Calculations on the point defect Sn_{N} in tetragonal N1 Ti2 [P42/mnm, no. 136] (rich limits from the elemental reference phases or the onset of spontaneous vacancy formation, neglecting secondary compound phases) with PBEsol on r2SCAN geometries (remark: not checked against measurements) yield a solution energy (Ti-rich, Sn from bulk Sn) of 5.31 eV and a solution energy (N-rich, Sn from bulk Sn) of 9.73 eV.

Calculations on ZrO2:(Ga,Nb) in the polar Pca2₁ phase, on 3.12% and 3.12% of cation sites respectively (mechanically free, single Zr30GaNbO64 SQS, monodomain, long axis as 1, polarization as 3, sign of P taken from the fluorite reference) with PBEsol (remark: not checked against measurements) yield a piezoelectric constant d33 of -2.4 pm/V, a piezoelectric constant d31 of -3.9 pm/V, a piezoelectric constant d32 of -3.2 pm/V, a piezoelectric constant d15 of -4.1 pm/V, a piezoelectric constant d24 of 11.0 pm/V and a piezoelectric constant d33,f of a clamped film (along c) of -4.63 pm/V.

Calculations on tetragonal Al2 Au2 Sr1 [P4/nmm, no. 129] (r2SCAN-relaxed structure) with PBEsol + Boltzmann transport with a constant relaxation time (remark: the same calculation in r2SCAN missed its lab check on Hall coefficients for a constant mean free path; the mean Hall coefficient's sign depends on the scattering that is assumed; so anisotropic that a polycrystal's value can lie far from the mean) yield an ordinary weak-field Hall coefficient at 295 K (negative if electron-like) (field along a) of -2.12 ×10⁻¹⁰ m³/C, an ordinary weak-field Hall coefficient at 295 K (negative if electron-like) (field along c) of -0.172 ×10⁻¹⁰ m³/C and an ordinary weak-field Hall coefficient at 295 K (negative if electron-like) (averaged over directions) of -1.47 ×10⁻¹⁰ m³/C.

With DD-RSH-CAM, we obtain for the point defect Ce_{Al} in alpha-Al2O3 [R-3c, no. 167] (remark: not checked against measurements) an emission width at 300 K (hole capture at charge 0) of 0.79 eV.

Calculations on Ti(OH)4(H2O)2 + C2H5NO2 = Ti(C2H4NO2)(OH)3(H2O) + 2 H2O (aqueous) (ligand, in any protonation state: glycinate) with ωB97M-V/SMD//B3LYP-D4 with 12 explicit outer waters (remark: not checked against measurements, and ωB97M-V/SMD's mean absolute error on binding constants is 1.8 log units) yield a log10 of the equilibrium constant at 25 °C of 7.4 and a standard Gibbs energy of reaction at 25 °C of -42.0 kJ/mol.

Calculations on GaMe3 adsorbed on bare W(110) (coverage 0.88 per nm², intact) with RPA@PBEsol//r2SCAN+rVV10 (remark: not checked against measurements; at best metastable, as a reacted form is lower in r2SCAN+rVV10) yield an adsorption energy (negative if bound) of -1.49 eV.

Calculations on a C atom (bonded to H and 2 C, and to Si of the surface; one of 2 alike) of intact adsorbed CpH on CoSi2(111) without adsorbates, its outer trilayer consisting of one Co plane between two Si planes (θ = 0.91 nm⁻²) with r2SCAN on r2SCAN+rVV10 geometries yield a Bader charge of C (ground state) of -0.55 e, a Bader charge of C (with the core hole, counting its charge) of -1.29 e and an adsorbate's gain of Bader electrons with the core hole (which overstates the charge transfer) of 0.65.

Calculations on an Al atom (bonded to 6 O) of gaseous tris(acetylacetonato)aluminium (Al(acac)3) (isolated molecule) with r2SCAN on r2SCAN+rVV10 geometries yield a Bader charge of Al (ground state) of 2.53 e and a Bader charge of Al (with the core hole, counting its charge) of 3.04 e.

With r2SCAN+rVV10 with HSE06 band edges, we obtain for interstitial C in alpha-As2Te3 [C2/m] (remark: a charge may not be stable; a lower state may be missing; unreliable, as a larger cell changes the relaxation energy greatly; this method missed its lab check on levels) a relaxation energy (electron capture at charge +2) of 0.18 eV.

Calculations on atomic Cl adsorbed on fluorinated monoclinic ZrO2(001), with 7.5 bridging F per nm² (coverage 0.93 per nm²) with r2SCAN+rVV10 yield a net Bader charge on the adsorbate of -0.28 e, a vacuum level shift on adsorption of 0.21 eV and a magnitude of the adsorbate's Hirshfeld spin moment of 0.54 μB.

With HSE06+D3(BJ), we obtain for the H interstitial near the amorphous HfO2/monolayer WSe2 interface (0.4 Å into the monolayer WSe2 from interface 1, bonded to 1 O at charge +1, bonded to 1 Hf at charge -1) (remark: one site in one model; its depth differs with its charge; this method missed its lab check) a transition level above valence band of monolayer WSe2 (+1/-1) of 1.32 eV, a transition level below conduction band of monolayer WSe2 (+1/-1) of 0.43 eV, a transition level above valence band of amorphous HfO2 (+1/-1) of 3.69 eV and a transition level below conduction band of amorphous HfO2 (+1/-1) of 1.87 eV.

With HSE06, we obtain for Au on Si's site next to N on Si's site in diamond cubic Si [Fd-3m] (charge 0, spin 1, about C3v symmetry, nucleus: Si with 4 Si at 2.34 to 2.36 Å, 3.84 Å from the atom with the most spin, mean of 6 alike) (remark: the ground state is unsure) a net spin on the atom (in its Voronoi cell) of 0.043 electrons, a net s spin on the atom (in its PAW sphere) of 0.002 electrons, a net p spin on the atom (in its PAW sphere) of 0.011 electrons and a net d spin on the atom (in its PAW sphere) of 0.004 electrons.